At the ωB97X-D3(BJ) level, the gas-phase protolysis Ni(CH2CHCH2)Cp + CH3CH2OH → Ni(CH2CHCH2)(CH3CH2O) + CpH shows a reacting Ni-C bond length in reactant 1 of 2.08 Å, a Mayer bond order in reactant 1 of the Ni–C bond involved in the reaction of 1.74, a q(Ni) (Hirshfeld, reactant 1) of 0.10 e, a bond distance d(H–O) (reactant 2, reacting bond) of 0.96 Å and a Mayer bond index for the H-O bond that reacts in the second reactant of 0.98.